PET-MAD-S 1.6 (machine-learned potential) gives WAgO₃ (Pm3̄m, cubic) an isotropic shear modulus μ (Hill approximation) of 87.63 GPa, an aggregate Young's modulus Y (VRH) of 234.7 GPa, a C11 of 465.0 GPa, a C12 of 132.6 GPa, a C44 of 55.39 GPa and a Voigt-Reuss-Hill Poisson ratio ν_VRH of 0.339.
PBE+D3(BJ) gives V3ReS6Se2 (P3m1) (on the lattice of Mo3ReS6Se2) a magnetic moment of 0.2 Bohr magnetons per atom.